Computed values

* LaPtAl₂Si [I4mm, tetragonal]: r²SCAN volume-normalized absorption cross section of a small nanosphere in water (400–700 nm) 14 μm²/μm³, volume-normalized absorption cross section of a small nanosphere in water (700–1350 nm) 4.9 μm²/μm³
* YCoSi3 [I4mm]: r²SCAN volume-normalized absorption cross section of a small nanosphere in water (400–700 nm) 12 μm²/μm³, volume-normalized absorption cross section of a small nanosphere in water (700–1350 nm) 3.9 μm²/μm³